Simulation summary

Task: estimate the HSE result for NaLiO (space group P4/nmm).
Answer: computed band gap 3.58 eV

Q: What does HISS give for Tl2H2I3Br (space group Fmm2) ((001) biaxial strain, ε = -1%)?
A: The computed band gap is 2.86 eV.